Hf2Ni2Au (space group P4/mbm), (100) surface, 6.9 Å film
functional: PET-OMat-S (machine-learned potential)
E_surf: 1.87 J m-2

ordered In0.25Ga0.5Al0.25Se (space group P3m1), neutral gallium-on-indium antisite defect (next to 1 Ga and 3 Se), supercell size: 48 atoms, reference: pure elements
functional: rVV10
ΔE_f: -0.30 eV